Computed values

Cu in Fm-3m, B step (close-packed, with a triangular microfacet) on the (111) surface, unreconstructed, one layer high
functional: LDA on rescaled PBEsol geometries
remark: not checked against measurements; fitted to a few narrow terraces
prefactor A of the repulsive energy per unit length A/w² between steps a distance w apart: 221 meV Å